DFT results

| compound | space group | theory | remark | formation energy [eV/atom] |
|---|---|---|---|---|
| Al$_3$TaNi$_2$ | #65 | WC | doubtful: it includes the strain energy of another functional's geometry | -0.37 |
| PtZrHfTe$_5$S | #8 | PET-OMAD-S (machine-learned potential) | doubtful: it includes the strain energy of another functional's geometry | -0.69 |